CaMg2Sb2 (space group P-3m1), at 3 GPa by DFT (PBEsol) -> calculated direct gap Eg,dir 1.404 eV
marcasite-type iron diselenide, +2% [001] uniaxial strain, lateral dimensions fixed by GW (G0W0@PBE) -> calculated direct gap Eg,dir 0.811 eV
zinc-blende beryllium selenide by r2SCAN meta-GGA -> calculated direct gap Eg,dir 5.003 eV; vs expt.: smallest direct gap = 5.5 eV (zincblende, direct gap at zone centre)
zinc-blende CdTe (space group F-43m) by PBE0 -> calculated direct gap Eg,dir 2.139 eV; vs expt.: band gap = 1.5 eV (bulk)